Computed values

HSE predicts that amorphous Ge–As–Se (10 at.% Ge, 29 at.% As and 61 at.% Se) (remark: a learned potential made the glass) has a theoretical band gap excluding tail states of 2.286 eV.
HSE predicts that amorphous Si–Sb–Te–Se (18 at.% Si, 5 at.% Sb, 51.6 at.% Te and 25.4 at.% Se) (remark: a learned potential made the glass) has a theoretical band gap excluding tail states of 1.726 eV.
HSE predicts that amorphous Si–As–Te (19 at.% Si, 33 at.% As and 48 at.% Te) (remark: a learned potential made the glass) has a theoretical band gap excluding tail states of 1.535 eV.
HSE gives amorphous Si–As–Se (7 at.% Si, 9 at.% As and 84 at.% Se) (remark: a learned potential made the glass) a theoretical band gap excluding tail states of 2.328 eV.
r2SCAN+D3 gives amorphous Ge19Te81 (remark: a learned potential made the glass) a theoretical band gap excluding tail states of 0.940 eV.
HSE predicts that amorphous Si–As–Te (14 at.% Si, 14 at.% As and 72 at.% Te) (remark: a learned potential made the glass) has a theoretical band gap excluding tail states of 1.447 eV.
r2SCAN+D3 gives amorphous Si–Sb–Te (20 at.% Si, 25 at.% Sb and 55 at.% Te) (remark: a learned potential made the glass) a theoretical band gap excluding tail states of 1.190 eV.
HSE predicts that amorphous Si18Sb16Te52.1Se13.9 (remark: a learned potential made the glass) has a theoretical band gap excluding tail states of 1.699 eV.
HSE gives amorphous Ge–As–Te (34 at.% Ge, 5 at.% As and 61 at.% Te) (remark: a learned potential made the glass) a theoretical band gap excluding tail states of 1.211 eV.
HSE gives amorphous Ge13Sb5Te71.3Se10.7 (remark: a learned potential made the glass) a theoretical band gap excluding tail states of 1.330 eV.
HSE predicts that amorphous Ge–Sb–Se (21 at.% Ge, 17 at.% Sb and 62 at.% Se) (remark: a learned potential made the glass) has a theoretical band gap excluding tail states of 2.173 eV.
HSE gives amorphous Ge–S (32 at.% Ge and 68 at.% S) (remark: a learned potential made the glass) a theoretical band gap excluding tail states of 2.993 eV.